| Compound | Space group | Case | Theory | Remark | Result |
|---|---|---|---|---|---|
| alpha-lithium oxide | - | under uniaxial strain of +1.5% in the [001] direction | hybrid DFT (HSE06) | - | lowest optical phonon at the zone centre (negative if imaginary) 441.1 cm⁻¹ |
| LaPtCuGa | R3m | - | DFT (PBEsol) | - | lowest optical phonon at the zone centre (negative if imaginary) 68.07 cm⁻¹; resistivity from phonons at 300 K (in the basal plane) 23.36 μΩ cm; resistivity from phonons at 300 K (along c) 70.47 μΩ cm; electron-phonon coupling constant λ 0.624; electrons' mean free path at 300 K 4.690 nm |
| NbRuFe4 | F-43m | - | MACE-MPA-0 (machine-learned potential) | - | lowest optical phonon at the zone centre (negative if imaginary) 113.5 cm⁻¹ |
| Ga7N2P2As3 | R3m | - | DFT (PBEsol) | - | lowest optical phonon at the zone centre (negative if imaginary) 37.47 cm⁻¹ |
| Ba2LaRuO6 | R-3 | under uniaxial strain of +2% in the [11-20] direction, other dimensions fixed | DFT (r2SCAN) | not the ground state | lowest optical phonon at the zone centre (negative if imaginary) 41.24 cm⁻¹ |
| AgInRuH6 | P312 | - | DFT (r2SCAN) | - | lowest optical phonon at the zone centre (negative if imaginary) 67.02 cm⁻¹ |
| Bi2Te5 | C2/m | - | DFT-LDA | - | lowest optical phonon at the zone centre (negative if imaginary) 26.33 cm⁻¹ |
| Nb2W3Mo4 | P-3m1 | +1% (0001) biaxial strain, out-of-plane dimension fixed | PET-MAD-S 1.6 (machine-learned potential) | - | lowest optical phonon at the zone centre (negative if imaginary) 99.20 cm⁻¹ |